Simulation summary

At the r2SCAN-D4//ωB97X-D3(BJ) level, the gas-phase dissociation n-C4F9 → n-C3F7 + CF2 (parent molecule: nonafluorobutyl radical) (remark: not checked against measurements) shows a bond dissociation energy at 0 K of 2.36 eV.
At the PBE0-D3(BJ)//ωB97X-D3(BJ) level, the gas-phase dissociation SiMe2(NEt2) → SiMe2 + NEt2 (remark: not checked against measurements) shows a bond dissociation energy at 0 K of 2.93 eV.
At the ωB97M-V//ωB97X-D3(BJ) level, the gas-phase dissociation FeCpH(CO)2 → FeH(CO)2 + Cp (remark: not checked against measurements; the double hybrid and the other functionals disagree; a ground state's spin is unsure) shows a bond dissociation energy at 0 K of 3.95 eV.
According to ωB97M-V//ωB97X-D3(BJ), the reaction RhF<sub>2</sub>(g) → RhF(g) + F(g) (remark: not checked against measurements) has a bond dissociation energy at 0 K of 4.31 eV.
At the r2SCAN-D4//ωB97X-D3(BJ) level, the reaction MoF<sub>5</sub>Cl(g) → MoF<sub>4</sub>Cl(g) + F(g) (remark: not checked against measurements) shows a bond dissociation energy at 0 K of 3.87 eV.
At the B2GP-PLYP-D3(BJ)//ωB97X-D3(BJ) level, the gas-phase dissociation Ru(allyl)(CO)2 → Ru(CO)2 + allyl (remark: not checked against measurements) shows a bond dissociation energy at 0 K of 3.09 eV.
According to B2GP-PLYP-D3(BJ)//ωB97X-D3(BJ), the gas-phase dissociation RuCpH(CO) → RuCp(CO) + H (remark: not checked against measurements) has a bond dissociation energy at 0 K of 3.02 eV.
According to r2SCAN-D4//ωB97X-D3(BJ), the gas-phase dissociation HSO2 → SO2 + H (remark: not checked against measurements) has a bond dissociation energy at 0 K of 1.01 eV.
According to PBE0-D3(BJ)//ωB97X-D3(BJ), the gas-phase dissociation NbCl4(SMe) → NbCl4 + SMe (remark: not checked against measurements) has a bond dissociation energy at 0 K of 2.06 eV.
At the ωB97M-V//ωB97X-D3(BJ) level, the gas-phase dissociation IrCp → Ir + Cp (remark: not checked against measurements; includes a large, rough spin-orbit shift) shows a bond dissociation energy at 0 K of 2.90 eV.
At the r2SCAN-D4//ωB97X-D3(BJ) level, the gas-phase dissociation (CH2SiCl2)2 → C2H4Cl3Si2 (SMILES Cl[Si]1C[Si](Cl)(Cl)C1) + Cl (parent molecule: 1,1,3,3-tetrachloro-1,3-disilacyclobutane) (remark: not checked against measurements) shows a bond dissociation energy at 0 K of 4.63 eV.
At the ωB97M-V//ωB97X-D3(BJ) level, the reaction MoF<sub>5</sub>(SH)(g) → MoF<sub>4</sub>(SH)(g) + F(g) (remark: not checked against measurements) shows a bond dissociation energy at 0 K of 2.84 eV.